DFT results

Compound, Space group, Case, Functional, Adhesion energy per unit area on MgO(001) from r2SCAN DFT [J m⁻²], Wetting ratio on MgO(001) (r2SCAN)
Ta3N, #70, partner: MgO(001), DFT (r2SCAN), 0.87, 0.14